r²SCAN run on Ag1 F8 Na2 Rh1 [Cmmm] finished: c-axis hole effective mass = 2.0 m0, hole mass along the a-axis = 18 m0
r²SCAN+U run on alluaudite-type AgCo₃(HPO₄)₂(PO₄) finished: m*h (20° off [10−1]) = 7.2 m0, mh* along b = 12 m0, m*h (15° off [101]) = 14 m0
r²SCAN run on F7 K3 Si1 [P4/mbm] finished: basal-plane hole effective mass = 6.7 m0, c-axis hole effective mass = 12 m0
r²SCAN+rVV10 run on ordered InI₀.₇₅Cl₀.₂₅ [Cmmm] finished: hole mass along the a-axis = 0.18 m0, c-axis hole effective mass = 0.22 m0, mh* along b = 0.40 m0
r²SCAN+rVV10 run on Ba1 Pd1 S2 [Cmcm] finished: c-axis hole effective mass = 0.51 m0, hole mass along the a-axis = 4.5 m0
r²SCAN+rVV10 run on Cs2 Na1 Sb2 Y1 [Ibam] finished: c-axis hole effective mass = 0.65 m0, hole mass along the a-axis = 0.91 m0, mh* along b = 23 m0
r²SCAN+rVV10 run on C₁₂H₁₆N₆Zn [Fddd] finished: c-axis hole effective mass = 7.4 m0, hole mass along the a-axis = 12 m0, mh* along b = 16 m0
r²SCAN run on Ba1 Ca2 F8 Zn1 [P-1] finished: m*h (8° off [1−10]) = 3.2 m0, m*h (17° off [011]) = 10 m0, m*h (26° off [110]) = 23 m0
r²SCAN run on KPO2NH [R-3] finished: basal-plane hole effective mass = 40 m0, c-axis hole effective mass = 19 m0
r²SCAN run on Ag2 Mo2 O7 [P-1] finished: hole effective mass at 36 degrees from the crystallographic a direction = 2.0 m0, hole effective mass at 35° from the normal to the ab plane = 4.1 m0, effective hole mass along a direction 18 degrees from the crystallographic b axis = 7.4 m0
r²SCAN+rVV10 run on Rb2KUSe4 [P2/m] finished: mh* along b = 1.1 m0, effective hole mass along a direction tilted 3° from the c axis = 1.3 m0, hole effective mass at 3° from the a* axis = 1.8 m0
r²SCAN run on GaTiTaO6 [P42nm] finished: basal-plane hole effective mass = 1.6 m0, c-axis hole effective mass = 2.3 m0